Calculated properties

| crystal | system | theory | remark | result |
|---|---|---|---|---|
| GeO2(110) (rutile, P4_2/mnm, clean surface) | etch step COF2(g) → COF (on 1 O) + F (on 1 Ge) (COF2 breaking its C-F bond), in-plane cell area of 1.07 nm² | r2SCAN+rVV10 | not checked against measurements; sensitive to the slab's thickness | activation barrier (from the adsorbed state) 0.68 eV; transition-state energy (relative to the separated reactants) -0.18 eV; reverse barrier 1.48 eV; overall barrier (largest rise from any state to a later one) 0.68 eV |
| α-cristobalite SiO2(101) slab with 4.9 single Si–OH groups per square nanometer of surface | reaction Sn-O-H* + Sn(NMe2)4 → Sn-O-Sn(NMe2)3* + HNMe2 (next cycle's ligand exchange; following O-H* + SnCl4 → O-SnCl3* + HCl and then O-SnCl3* + H2O → O-SnCl2(OH)* + HCl and then O-SnCl2(OH)* + H2O → O-SnCl(OH)2* + HCl and then O-SnCl(OH)2* + H2O → O-Sn(OH)3* + HCl; the grafted Sn is bonded to one O and one OH of the surface), simulation cell of area 1.63 nm² | RPBE//r2SCAN+rVV10 | r2SCAN+rVV10 missed its lab check on barriers; a barrierless path may exist; the starting surface has a lower form | activation barrier (from the adsorbed state) -0.09 eV; transition-state energy (relative to the separated reactants) 0.18 eV; reverse barrier (from the adsorbed products) 0.76 eV; overall barrier (largest rise from any state to a later one, desorption included) 0.34 eV |
| a-Si3N4 slab carrying 4.3 F and 4.3 NH per nm² of surface | etch step (*N)2(*NH)SiF + HF(g) + H2O(g) → (*N)(*NH)SiF2 + *NH + H2O(g) (HF breaking the Si-N back bond (to *N), with H2O as the proton's relay), reacting Si: initial d(Si-F) = 1.59 Å, d(Si-N) = 1.69, 1.80, 1.84 Å, 1.80 Å bond broken, 1.16 nm² supercell | RPBE//r2SCAN+rVV10 | r2SCAN+rVV10 missed its lab check on barriers; a lower path may exist; its edge-sharing tetrahedra may be unusually reactive; one patch of a glass that a learned potential made; one site of one small amorphous model; the surface is metastable, as it has a lower form | activation barrier (from the adsorbed state) 1.54 eV; transition-state energy (relative to the separated reactants) 0.93 eV; reverse barrier (from the adsorbed products) 0.82 eV |
| (110)-oriented rutile SnO2 with a bare surface | ligand transfer O* + MoF6 → O-MoF5* + F*, which hands F to a top Sn atom (originally bonded to 5 O), cell area 1.29 nm² | r2SCAN+rVV10 | not checked against measurements; a higher saddle may lie on the way; sensitive to the slab's thickness; the saddle may be that of another motion | activation barrier (from the adsorbed state) 0.04 eV; transition-state energy (relative to the separated reactants) -1.70 eV; reverse barrier 0.36 eV; overall barrier (largest rise from any state to a later one) 0.04 eV |
| amorphous Si2N2O with surface concentrations [NH2] = 1.7 nm⁻², [OH] = 3.4 nm⁻² and [NH] = 3.4 nm⁻² | etch step (*N)(*O)2SiF + HF(g) + H2O(g) → (*N)(*O)SiF2 + *OH + H2O(g) (HF breaking the Si-O back bond, with H2O as the proton's relay), bond cleavage at the Si initially bound to F (1.59 Å), O (1.62 Å), O (1.62 Å) and N (1.70 Å), the broken bond being 1.62 Å long, 1.18 nm² cell | RPBE//r2SCAN+rVV10 | r2SCAN+rVV10 missed its lab check on barriers; a higher saddle may lie on the way; a lower path may exist; its edge-sharing tetrahedra may be unusually reactive; one patch of a glass that a learned potential made; one site of one small amorphous model; the surface is metastable, as it has a lower form | activation barrier (from the adsorbed state) 2.22 eV; transition-state energy (relative to the separated reactants) 1.44 eV; reverse barrier (from the adsorbed products) 1.51 eV |
| clean Si(001)-(2×1) apart from the reaction site | reaction F* + H* → HF(g) (recombinative desorption) at the two atoms of one dimer (Si-F and Si-H), surface supercell of 2.36 nm² | RPBE//r2SCAN+rVV10 | r2SCAN+rVV10 missed its lab check on barriers; a lower path may exist; no saddle was found | activation barrier 2.53 eV |
| Ge(100)-(2×1), with one H on each dimer atom | etch step (*Ge)Ge(OH)3 + H2O(g) → *GeH + Ge(OH)4(g) (H2O breaking the last Ge-Ge back bond; once the site has reacted with 2 H2O), 1.28 nm² cell | HSE06-D3(BJ)//r2SCAN+rVV10 | r2SCAN+rVV10 missed its lab check on barriers | activation barrier (from the adsorbed state) 1.65 eV; transition-state energy (relative to the separated reactants) 1.21 eV |
| clean anatase (101) face of TiO2 | reaction Si2Cl6 → SiCl3* + SiCl3* (dissociative adsorption; SiCl3 = trichlorosilyl), simulation cell of area 1.16 nm² | HSE06-D3(BJ)//r2SCAN+rVV10 | r2SCAN+rVV10 missed its lab check on barriers | activation barrier (from the adsorbed state) 1.25 eV; transition-state energy (relative to the separated reactants) 0.14 eV; reverse barrier 1.49 eV; overall barrier (largest rise from any state to a later one) 1.25 eV |
| a-SrTiO3 | reaction Sr-O + H2 → Sr-H + H-O of one molecule with one Sr-O bond, one scissile bond of 2.54 Å picked for a low-energy TS, attacked Sr centre bearing 7 O, departing O bearing 1 Ti and 3 Sr at 100°, 104° and 146° to the scissile bond | PBE0-D3(BJ) on r2SCAN+rVV10 geometries | barely checked against measurements; a learned potential made the glass; other bonds change too; probably about 0.2 eV too low, to judge by coupled cluster on molecules; the search is unsure in glasses with a metal; reducing the cations instead may be far more favourable; includes the molecule's move from another atom, where it may react more easily; the attacked bond doesn't fully break | activation barrier (from the molecule's lowest state beside the bond) 0.22 eV |
| a-InGaZnO4 surface with an areal OH density of 6.9 × 10¹⁴ cm⁻² | reaction O-H* + ZnMe2 → O-ZnMe* + CH4 (first ligand exchange), simulation cell of area 1.16 nm² | RPBE//r2SCAN+rVV10 | r2SCAN+rVV10 missed its lab check on barriers; one patch of a glass that a learned potential made | activation barrier (from the adsorbed state) 0.56 eV; transition-state energy (relative to the separated reactants) 0.82 eV; reverse barrier (from the adsorbed products) 1.41 eV; overall barrier (largest rise from any state to a later one, desorption included) 0.82 eV |
| bare Nb(110) surface | reaction ZnEt2 → ZnEt* + Et* (dissociative adsorption), surface supercell of 1.23 nm² | r2SCAN+rVV10 | this method missed its lab check on barriers | activation barrier (from the adsorbed state) 0.05 eV; transition-state energy (relative to the separated reactants) -1.76 eV; reverse barrier 1.09 eV |
| hydroxylated β-Ga2O3(010) with 5.8 terminal OH nm⁻² plus 5.8 bridging OH nm⁻² | reaction O-H* + Sn(NMe2)4 → O-Sn(NMe2)3* + HNMe2 (first ligand exchange), simulation cell of area 1.37 nm² | r2SCAN+rVV10 | this method missed its lab check on barriers; a lower path may exist | activation barrier (from the adsorbed state) 0.37 eV; transition-state energy (relative to the separated reactants) -1.34 eV; reverse barrier (from the adsorbed products) 0.58 eV |
| clean InN(10-10) | reaction AlCl3(g) → AlCl2* + Cl* (dissociative adsorption; AlCl2 goes to the N atom and Cl to the In atom) at two top atoms that face each other across a trough (bare In and bare N), 1.61 nm² cell | RPBE//r2SCAN+rVV10 | r2SCAN+rVV10 missed its lab check on barriers | activation barrier (from the adsorbed state) 0.45 eV; transition-state energy (relative to the separated reactants) -1.94 eV; reverse barrier 0.61 eV |
| H-covered 2×2 In0.5Ga0.5P(001) surface | reaction Ga(C2H5)3(g) + H* → Ga(C2H5)2* + C2H6(g) (exchange with a surface group; the molecule's C atom bonds to the surface group's H atom, and the rest of the molecule stays on the surface) at a surface P atom, 1.28 nm² periodic cell with one H atom on every dimer | ωB97M-V//r2SCAN+rVV10 | not checked against measurements; one random arrangement of the alloy | activation barrier (from the adsorbed state) 1.27 eV; transition-state energy (relative to the separated reactants) -0.10 eV; reverse barrier (from the adsorbed products) 1.50 eV; overall barrier (largest rise from any state to a later one, desorption included) 1.27 eV |
| hydroxylated hexagonal La2O3(0001), with 10.0 OH per nm² | reaction O-Ta(NtBu)(NEt2)2* + H2O → O-Ta(NtBu)(NEt2)(OH)* + HNEt2 (co-reactant's ligand exchange; following O-H* + Ta(NtBu)(NEt2)3 → O-Ta(NtBu)(NEt2)2* + HNEt2; the grafted Ta is bonded to one O and one OH of the surface), 1.20 nm² cell | RPBE//r2SCAN+rVV10 | r2SCAN+rVV10 missed its lab check on barriers; the barrier may be largely the molecule's release from another site | activation barrier (from the adsorbed state) 0.46 eV; transition-state energy (relative to the separated reactants) 0.25 eV; reverse barrier (from the adsorbed products) 0.39 eV; overall barrier (largest rise from any state to a later one, desorption included) 0.46 eV |
| bilayer-stepped 4H-SiC(000-1), otherwise H-saturated | reaction SiF4(g) → SiF3* + F* (dissociative adsorption; SiF3 goes to the Si atom and F to the C atom) at an atom of a step's edge and the lower terrace's nearest (bare Si and bare C), surface supercell of 2.62 nm² | r2SCAN+rVV10 | this method missed its lab check on barriers; a barrierless path may exist; a lower path may exist | activation barrier (from the adsorbed state) 1.00 eV; transition-state energy (relative to the separated reactants) 0.68 eV; reverse barrier 1.27 eV; overall barrier (largest rise from any state to a later one) 1.00 eV |